Lu₂BrClI₄ [Pm]
functional: mTASK
remark: doubtful
mean electron effective mass: 0.96 m_e

TlHSe [I4mm]
functional: r²SCAN+rVV10
remark: doubtful
mean electron effective mass: 0.43 m_e

Cd2Si3GeO10 [P-1]
functional: TASK
mean electron effective mass: 0.40 m_e

BeRb₃KP₂ [R3m]
functional: r2SCAN meta-GGA
mean electron effective mass: 0.33 m_e

MnCs₂F₂Cl₄ [I4/mmm]
functional: rMS-RPBEl
mean electron effective mass: 2.46 m_e

OsYNaH₆ [F4̄3m]
functional: r2SCAN meta-GGA
mean electron effective mass: 0.68 m_e

YInSc₃N₅ [Imm2]
functional: DFT-LDA
mean electron effective mass: 0.29 m_e

GaInAg₂O₄ [R3̄m], 1 + 1 superlattice
functional: r2SCAN meta-GGA
mean electron effective mass: 0.32 m_e

ZnCs₂I₃Cl [Immm]
functional: r2SCAN meta-GGA
mean electron effective mass: 0.50 m_e

SrPb2Te3 [P-3m1]
functional: MS0
mean electron effective mass: 0.19 m_e

TlRbGe₂Cl₆ [R3]
functional: r2SCAN meta-GGA
remark: doubtful: it relaxed to a cell whose proportions differ from the given one's by over 8%
mean electron effective mass: 0.98 m_e

InGa5Sb4As2 [P1]
functional: HSE06 hybrid DFT
mean electron effective mass: 0.03 m_e

GaAl2BN4 [P3m1]
functional: r²SCAN-L
mean electron effective mass: 0.32 m_e

AgAlSnTe4 [I-4]
functional: BEEF-vdW
mean electron effective mass: 0.41 m_e

PbMg₂O₄ [Fd3̄m]
functional: DFT (PBEsol)
mean electron effective mass: 0.12 m_e

AuCaBaP [F4̄3m]
functional: TM
mean electron effective mass: 0.15 m_e

LiGaSeS [I212121]
functional: r2SCAN meta-GGA
mean electron effective mass: 0.32 m_e

Ga₂In₅P₇ [I4̄m2]
functional: AK13
mean electron effective mass: 0.16 m_e

Zn₂CdMgS₄ [R3m]
functional: PBEsol+U
mean electron effective mass: 0.18 m_e

Ba2SrIn2P4 [C2/m]
functional: r2SCAN meta-GGA
mean electron effective mass: 0.32 m_e

SnAl₂ZnN₄ [I4̄2m]
functional: DFT (PBEsol)
mean electron effective mass: 0.19 m_e

Zn₂SiGeSb₄ [I4̄]
functional: HSE06 hybrid DFT
mean electron effective mass: 0.15 m_e

GaCuBeS₃ [Cm]
functional: PBEsol+D3(BJ)
mean electron effective mass: 0.23 m_e

SnBa₃S₄O [R3m]
functional: r2SCAN meta-GGA
mean electron effective mass: 0.48 m_e

MgGeN2 [I-42d]
functional: r2SCAN meta-GGA
mean electron effective mass: 0.25 m_e

K₂TeO₄ (potassium tellurate) [I4/mmm]
functional: HSE06 hybrid DFT
mean electron effective mass: 0.62 m_e

Zn₄MgTe₄S [I4̄]
functional: DFT (PBEsol)
mean electron effective mass: 0.11 m_e

ZnMg₄S₂Te₃ [Imm2]
functional: r²SCAN+D4
mean electron effective mass: 0.23 m_e

GaInHgTe₄ [I4̄]
functional: HSE06 hybrid DFT
mean electron effective mass: 0.12 m_e

CsTaO3 [Cmmm]
functional: DFT (PBEsol)
mean electron effective mass: 0.46 m_e

AuK₅Sb₂ [R3̄m]
functional: r2SCAN meta-GGA
mean electron effective mass: 0.23 m_e

Al₄PAs₃ [Amm2]
functional: DFT (PBEsol)
mean electron effective mass: 0.30 m_e